Calculated properties

[r²SCAN shifted to the HSE06 gap] Co3Ta2MgSb3 [Cc, no. 9]: refractive index extrapolated to infinite wavelength = 4.04, clamped-ion dielectric permittivity ε(∞) = 16.3, index of refraction at 589 nm = 5.46, long-wavelength birefringence = 0.018, double refraction for 589 nm light = 0.138, direct-transition absorption onset at α = 1 × 10⁴ cm⁻¹ = 1.78 eV
[r²SCAN+U shifted to the HSE06 gap] KFeSe2O8 [R-3, no. 148]: refractive index extrapolated to infinite wavelength = 1.77, clamped-ion dielectric permittivity ε(∞) = 3.14, index of refraction at 589 nm = 1.81, long-wavelength birefringence = 0.001, double refraction for 589 nm light = 0.002, Abbe number Vd = 26
[r²SCAN shifted to the HSE06 gap] pyrite-type osmium disulfide: refractive index extrapolated to infinite wavelength = 3.59, clamped-ion dielectric permittivity ε(∞) = 12.9, index of refraction at 589 nm = 3.96, direct-transition absorption onset at α = 1 × 10⁴ cm⁻¹ = 1.61 eV, computed E_onset − Eg = 0.84 eV, direct-transition absorption onset at α = 10 × 10⁴ cm⁻¹ = 2.83 eV
[r²SCAN shifted to the HSE06 gap] Ba2MgGa2P4 [C2/m]: refractive index extrapolated to infinite wavelength = 3.08, clamped-ion dielectric permittivity ε(∞) = 9.50, index of refraction at 589 nm = 3.57, long-wavelength birefringence = 0.148, double refraction for 589 nm light = 0.365, direct-transition absorption onset at α = 1 × 10⁴ cm⁻¹ = 1.37 eV
[r²SCAN+rVV10 shifted to the HSE06 gap] ZnCs4O3 [P21/c, no. 14]: refractive index extrapolated to infinite wavelength = 1.87, clamped-ion dielectric permittivity ε(∞) = 3.51, index of refraction at 589 nm = 1.93, long-wavelength birefringence = 0.058, double refraction for 589 nm light = 0.077, Abbe number Vd = 20
[r²SCAN+rVV10 shifted to the HSE06 gap] Sc2RbBr6 [C2/m, no. 12]: refractive index extrapolated to infinite wavelength = 1.95, clamped-ion dielectric permittivity ε(∞) = 3.82, long-wavelength birefringence = 0.405, double refraction for 589 nm light = 0.896, direct-transition absorption onset at α = 1 × 10⁴ cm⁻¹ = 1.62 eV, computed E_onset − Eg = 0.09 eV
[r²SCAN+U shifted to the HSE06 gap] Fr2MoF5 [P4/mmm]: refractive index extrapolated to infinite wavelength = 1.56, clamped-ion dielectric permittivity ε(∞) = 2.43, index of refraction at 589 nm = 1.57, long-wavelength birefringence = 0.006, double refraction for 589 nm light = 0.005, Abbe number Vd = 55
[r²SCAN+rVV10 shifted to the HSE06 gap] CsYMnSe3 [Cmcm]: refractive index extrapolated to infinite wavelength = 2.26, clamped-ion dielectric permittivity ε(∞) = 5.10, index of refraction at 589 nm = 2.40, long-wavelength birefringence = 0.168, double refraction for 589 nm light = 0.241, Abbe number Vd = 11
[r²SCAN+rVV10 shifted to the HSE06 gap] GdOAt [P4/nmm, no. 129]: refractive index extrapolated to infinite wavelength = 2.25, clamped-ion dielectric permittivity ε(∞) = 5.06, index of refraction at 589 nm = 2.33, long-wavelength birefringence = 0.130, double refraction for 589 nm light = 0.151, Abbe number Vd = 21
[r²SCAN+rVV10 shifted to the HSE06 gap] InNa2K3Br6 [C2/m, no. 12]: refractive index extrapolated to infinite wavelength = 1.78, clamped-ion dielectric permittivity ε(∞) = 3.15, index of refraction at 589 nm = 1.83, long-wavelength birefringence = 0.017, double refraction for 589 nm light = 0.015, Abbe number Vd = 20
[r²SCAN+rVV10 shifted to the HSE06 gap] MgSrCl4 [I41/a, no. 88]: refractive index extrapolated to infinite wavelength = 1.69, clamped-ion dielectric permittivity ε(∞) = 2.87, index of refraction at 589 nm = 1.71, long-wavelength birefringence = 0.001, double refraction for 589 nm light = 0.001, Abbe number Vd = 49
[r²SCAN+rVV10 shifted to the HSE06 gap] PaCs2Br5Cl [I4mm, no. 107]: refractive index extrapolated to infinite wavelength = 1.74, clamped-ion dielectric permittivity ε(∞) = 3.03, index of refraction at 589 nm = 1.77, long-wavelength birefringence = 0.011, double refraction for 589 nm light = 0.012, Abbe number Vd = 41